We ran r2SCAN+rVV10 on the etch step *Al + *NH2 + HI(g) → *Al-I + NH3(g) (HI turning NH2 into NH3) on AlN(10-10) facet whose top Al atoms each carry one NH2 and whose top N atoms each carry one H (in-plane cell area of 0.93 nm²) and found that its Al-I distance in the product between the atoms that were meant to bond is 4.05 Å.